wurtzite GaN in P63mc, Mn on Ga's site next to interstitial Li, charge 0, spin 5/2, about Cs symmetry, nucleus: N with 1 Li at 1.94 Å, 3 Ga at 1.94 to 1.95 Å and 1 Mn at 2.15 Å, 2.15 Å from the atom with the most spin by HSE06 -> isotropic hyperfine parameter A_iso of ¹⁴N 2.60 MHz, nitrogen-14 anisotropic hyperfine parameter (A∥ − a)/2 0.39 MHz, CQ(¹⁴N) -1.34 MHz, nuclear quadrupole coupling asymmetry η 0.17, Voronoi spin population of the atom 0.058 electrons, s-orbital spin population in the atom's PAW sphere 0.004 electrons
wurtzite AlN in P63mc, pair made of H at an interstitial site and Ca replacing Al, charge -1, spin 1/2, about Cs symmetry, nucleus: N with 3 Al at 1.82 to 1.85 Å and 1 Ca at 2.21 Å, 2.13 Å from the atom with the most spin, mean of 2 alike by HSE06 (remark: this charge is never the stable one) -> isotropic hyperfine parameter A_iso of ¹⁴N 17.4 MHz, nitrogen-14 anisotropic hyperfine parameter (A∥ − a)/2 6.01 MHz, CQ(¹⁴N) -1.22 MHz, nuclear quadrupole coupling asymmetry η 0.36, Voronoi spin population of the atom 0.111 electrons, s-orbital spin population in the atom's PAW sphere 0.007 electrons
h-BN in P63/mmc, pair made of H at an interstitial site and O replacing N, at the measured lattice, charge +1, spin 1/2, about Cs symmetry, nucleus: N with 3 B at 1.46 Å, 1.81 Å from the atom with the most spin by HSE06 -> isotropic hyperfine parameter A_iso of ¹⁴N 21.1 MHz, nitrogen-14 anisotropic hyperfine parameter (A∥ − a)/2 9.07 MHz, CQ(¹⁴N) 0.90 MHz, nuclear quadrupole coupling asymmetry η 0.04, Voronoi spin population of the atom 0.163 electrons, s-orbital spin population in the atom's PAW sphere 0.009 electrons
sinoite (Si2N2O), pair made of O on the N site and B replacing Si, charge +1, spin 1/2, about C1 symmetry, nucleus: N with 3 Si at 1.70 to 1.75 Å, 2.72 Å from the atom with the most spin by HSE06 -> isotropic hyperfine parameter A_iso of ¹⁴N 5.10 MHz, nitrogen-14 anisotropic hyperfine parameter (A∥ − a)/2 2.91 MHz, CQ(¹⁴N) -1.98 MHz, nuclear quadrupole coupling asymmetry η 0.10, Voronoi spin population of the atom 0.051 electrons, s-orbital spin population in the atom's PAW sphere 0.002 electrons
diamond (C), pair made of a substitutional N impurity and a substitutional Be impurity, charge +1, spin 1, about C3v symmetry, nucleus: N with 3 C at 1.51 Å and 1 Be at 1.59 Å, part of the defect, 2.75 Å from the atom with the most spin by r2SCAN on HSE06 geometries (remark: in a test radical the isotropic part was over 25% off the all-electron value) -> isotropic hyperfine parameter A_iso of ¹⁴N -0.47 MHz, nitrogen-14 anisotropic hyperfine parameter (A∥ − a)/2 -0.10 MHz
beta-Si3N4 in P63/m, pair made of Si on the N site and O replacing N, charge -1, spin 1/2, on the N site with 3 Si at a mean 1.74 Å and the N site with 3 Si at a mean 1.74 Å, about C1 symmetry, nucleus: N with 3 Si at 1.72 to 1.78 Å, 1.78 Å from the atom with the most spin by HSE06 -> isotropic hyperfine parameter A_iso of ¹⁴N 15.1 MHz, nitrogen-14 anisotropic hyperfine parameter (A∥ − a)/2 1.79 MHz, CQ(¹⁴N) -2.22 MHz, nuclear quadrupole coupling asymmetry η 0.16, Voronoi spin population of the atom 0.040 electrons, s-orbital spin population in the atom's PAW sphere 0.005 electrons